Crystal & Space group & Case & Functional & Remark & Mean electron mass [m_e] & experiment \\
\hline
HfZr$_{2}$SiO$_{8}$ & R$\bar{3}$m, #166 & lattice fixed to that of HfZr$_{2}$TiO$_{8}$ & GGA-PBEsol & - & 1.35 & - \\
SnZnO$_{2}$ & P4mm, #99 & - & r²SCAN & - & 0.52 & - \\
TiO$_{2}$ & P4$_{2}$/mnm, #136 & lattice fixed to that of SnO$_{2}$ & WC & doubtful & 1.05 & unstrained TiO2 (anatase, I41/amd): electron mass 1 m_e (single crystal) \\
PbMg2SeTe2 & Imm2 & +1% uniaxial strain along [010] & BLYP+D3 & doubtful & 0.35 & - \\
orthorhombic SiS$_{2}$ & Ibam, #72 & under uniaxial strain of -2.25% in the [010] direction, other dimensions fixed & PBE+D3(BJ) & - & 0.90 & - \\
LaBi$_{2}$O$_{4}$Cl & P4/mmm, #123 & [110]–[001] shear strain: +0.75% & r²SCAN & - & 0.30 & - \\
PbCdSSe & P3m1, #156 & under uniaxial strain of -0.5% in the [11$\bar{2}$0] direction & GGA-PBEsol & doubtful & 0.27 & - \\
HFeO$_{2}$ & P$\bar{1}$, #2 & - & revTPSS & doubtful & 6.27 & - \\